{"formula": "the gas-phase reaction TaO(OiPr)3 → TaO(OH)(OiPr)2 + propene", "xc": "ωB97M-V//PBE0-D3(BJ)", "remark": "not checked against measurements", "ΔH‡_298K for a single step [kJ mol⁻¹]": 240.9, "single-step barrier height in Gibbs free energy at 298 K and 1 bar [kJ mol⁻¹]": 233, "single-step barrier height in Gibbs free energy at 500 K and 1 bar [kJ mol⁻¹]": 227, "single-step barrier height in Gibbs free energy at 700 K and 1 bar [kJ mol⁻¹]": 222}
{"formula": "unsupported 6-cation-layer (010) slab cleaved from ferroelectric o-HfO2 (Pca21)", "case": "polar along c, peroxide formed by adding 2 O to each face of the 26 Å² cell", "xc": "r2SCAN+rVV10", "remark": "not checked against measurements", "interlayer relaxation between cation layers 1 and 2 relative to the bulk (numbered from the surface with the higher vacuum level) [%]": 0.6, "interlayer relaxation between cation layers 2 and 3 relative to the bulk (numbered from the surface with the higher vacuum level) [%]": -0.1, "interlayer relaxation between cation layers 3 and 4 relative to the bulk (numbered from the surface with the higher vacuum level) [%]": 0.3, "interlayer relaxation between cation layers 4 and 5 relative to the bulk (numbered from the surface with the higher vacuum level) [%]": -0.5, "interlayer relaxation between cation layers 5 and 6 relative to the bulk (numbered from the surface with the higher vacuum level) [%]": 4.1}
{"formula": "3-layer stack of InSe in AbbA CaaC AbbA stacking", "case": "anion positions in capital letters, lowest atomic plane first", "xc": "rev-vdW-DF2", "remark": "not checked against measurements", "a (constrained to the monolayer lattice constant aML) [Å]": 4.035, "interlayer binding energy per interface [meV/Å²]": 15.86, "potential step (top vacuum minus bottom vacuum) [mV]": 0.0, "2D sheet polarization normal to the plane (positive toward the top) [pC/m]": 0.000}
{"formula": "reaction Al(MeCp)* → Al* + (MeCp)* on Al/Sc-terminated Al3Sc(111)", "xc": "harmonic transition-state theory on r2SCAN+rVV10//rev-vdW-DF2", "remark": "the same calculation in rev-vdW-DF2 missed its lab check on barriers; DFT didn't follow the whole path", "log10 of the forward rate coefficient in s⁻¹ at 200 °C": 7.1, "log10 of the forward rate coefficient in s⁻¹ at 300 °C": 7.9, "log10 of the forward rate coefficient in s⁻¹ at 400 °C": 8.4, "lg(k_rev/s⁻¹) at 300 °C, site-normalised, unit coverages": 5.7, "reactive sticking coefficient at 300 °C (log10)": 0.0}
{"formula": "Ta(NtBu)(NEt2)3 adsorbed on amorphous Al2O3 with 7.2 F per nm²", "case": "coverage 0.45 × 10¹⁴ cm⁻², molecular state", "xc": "ωB97M-V//r2SCAN+rVV10", "remark": "not checked against measurements; one small patch, and a learned potential made the glass; the surface is metastable, as it has a lower form; a bond of the surface opens", "ΔE_ads (negative means binding) [eV]": -2.44}
{"formula": "TiO2:Gd,Ta (rutile, 1 Gd_Ti + 1 Ta_Ti in 8 f.u.)", "case": "lowest in energy of the configurations sampled, zero-stress P1 structure, undistorted rutile axes a ≤ b, monodomain at 0 K with strain held fixed", "xc": "DFT-LDA", "remark": "the same calculation in r2SCAN+rVV10 missed its lab check; the field probably drives it into or near another form; the cell is polar, so this may be a frozen ferroelectric's response; undoped rutile TiO2 comes out much too soft", "b-axis large-signal dielectric constant κ for a ±1 MV/cm field swing": 125, "P_ind along b (E = 1 MV/cm, stiffer sense) [μC cm⁻²]": 7.77, "volumetric capacitive energy density at 1 MV cm⁻¹ along b, for the field sign giving the smaller induced polarization [J/cm³]": 3.69, "ΔPb from 0 to 1 MV/cm (E ∥ b, softer sense) [μC cm⁻²]": 14.18, "ESD at 1 MV/cm along b (softer bias polarity) [J/cm³]": 8.66}
{"formula": "wz-ZnO with a cation-site Sr concentration of 4.17%", "case": "0 GPa, Zn46Sr2O48 quasirandom supercell, single configuration", "xc": "DFT (PBEsol)", "remark": "not checked against measurements", "clamped static relative permittivity perpendicular to the c axis": 9.92, "c-axis static dielectric constant, strain-clamped": 10.86}
{"formula": "2H-WSe2", "sg": "P63/mmc", "case": "Al on W's site", "xc": "hybrid DFT (HSE06)", "remark": "not checked against measurements", "0–0 transition energy for electron capture starting from charge state 0 [eV]": 0.98, "relaxation energy E_rel (electron capture, initial charge 0) [eV]": 0.05, "emission peak energy for radiative electron capture in charge state 0 [eV]": 0.93, "emission bandwidth at room temperature for electron capture by a center of charge 0 [eV]": 0.12}
{"formula": "aqueous conversion of [Bi(NH3)4(H2O)4]³⁺ (distorted dodecahedral, singlet) to [Bi(NH3)4(H2O)3]³⁺ (pentagonal bipyramidal, singlet)", "case": "balanced with H2O(l)", "xc": "ωB97M-V/SMD//B3LYP-D4 with no outer waters", "remark": "not checked against measurements", "ΔG° at 25 °C [kJ mol⁻¹]": -3.0}
{"formula": "reduced-density amorphous InGaZnO4 (ρ = 4.75 g cm⁻³)", "case": "O atom (bonded to 2 In and 1 Ga; 2.50 Å from the defect) at interstitial H (charge -1; as H on metal; nearest metals Ga at 1.7 Å, In at 2.0 Å, In at 2.4 Å, In at 3.2 Å and Ga at 3.4 Å)", "xc": "HSE06 on r2SCAN geometries", "remark": "such values missed their lab check; a learned potential made the glass; usually not the lowest form at this charge", "¹⁷O C_Q [MHz]": -4.10}
{"formula": "wz-Al0.75Sc0.25N with a cation-site In concentration of 4.17%", "case": "0 GPa, Al34Sc12In2N48 quasirandom supercell, single configuration", "xc": "DFT (r2SCAN)", "√(C33^D/ρ) [km/s]": 9.10}
{"formula": "Al(acac)(CH3)2 on the Mo(321) surface", "case": "acac: acetylacetonate", "xc": "rev-vdW-DF2", "remark": "some starts fell apart, so it may be short-lived", "intra-adsorbate Al–O bond length [Å]": 2.01}